Calculated properties

[r2SCAN+rVV10] Sn2KCl5 (I4/mcm): formation energy per atom = -1.51 eV atom⁻¹
[r²SCAN] Yb2PdAg2Zn4 (P1): formation energy per atom = -0.40 eV atom⁻¹
[r2SCAN+rVV10] VUCsO6 (P2_1/c): formation energy per atom = -2.96 eV atom⁻¹
[rev-vdW-DF2] InGeTe3 (R-3): formation energy per atom = -0.16 eV atom⁻¹
[r2SCAN+D3] NbAs2S2 (R-3m): formation energy per atom = -0.69 eV atom⁻¹
[r2SCAN+rVV10] SnMgNa2Te4 (I-4): formation energy per atom = -0.74 eV atom⁻¹
[r²SCAN] Hf2K2P3F (R-3m): formation energy per atom = -1.57 eV atom⁻¹
[r2SCAN+rVV10] 12R-lead iodide (R-3m): formation energy per atom = -0.73 eV atom⁻¹; vs observed: PbI2 (P-3m1): formation enthalpy -42 kcal/mol (298 K)
[optB86b-vdW] tin(II) chloride fluoride (Pnma): formation energy per atom = -1.81 eV atom⁻¹
[r²SCAN] SnGaBaH (P3m1): formation energy per atom = -0.62 eV atom⁻¹
[r2SCAN+rVV10] RbB2F7 (P21): formation energy per atom = -3.17 eV atom⁻¹
[r²SCAN] MgLa2H4O2 (I4/mmm): formation energy per atom = -1.56 eV atom⁻¹